Relaxed structures from a DFT study of a free-standing (-111) film of 2 cation layers cut from monoclinic (P21/c) ZrO2; with 4 × (O replaced by 2 F) on each face per 44 Å² cell

They can include metastable forms, forms that only their symmetry keeps from distorting, and reference structures, such as a clean host or a free molecule. Many lattices were held, and may come from another functional. Learned potentials proposed many of the starting structures, and made any amorphous part.

A film (16 F, 8 O and 8 Zr atoms), relaxed in r2SCAN+rVV10:
32
Lattice="6.7597 0 0 3.2553 6.5656 0 0 0 22" pbc="T T F"
F 3.599 4.194 7.015
F 1.425 2.022 7.136
F 4.002 1.175 7.784
F 5.549 5.745 8.089
F 8.23 4.56 8.221
O 6.833 0.17 8.75
Zr 1.981 1.122 8.668
Zr 3.616 4.68 8.837
O 5.403 3.445 8.923
Zr 5.378 1.503 9.358
F 3.182 2.621 9.513
Zr 6.958 4.453 9.801
F 3.86 0.04 9.884
O 7.415 2.298 9.97
O 8.981 4.778 10.538
F 5.095 5.399 10.469
O 5.281 1.69 11.349
F 2.484 1.369 11.57
O 6.83 4.16 11.874
Zr 7.211 1.914 12.088
O 3.628 6.483 12.116
F 4.156 3.785 12.303
Zr 8.882 5.121 12.509
Zr 5.386 5.464 12.96
O 7.393 6.365 13.044
Zr 3.903 1.815 13.182
F 1.952 3.115 13.214
F 5.975 1.955 13.726
F 2.022 0.78 13.881
F 3.408 5.185 14.12
F 5.893 4.522 14.506
F 3.833 2.332 14.985
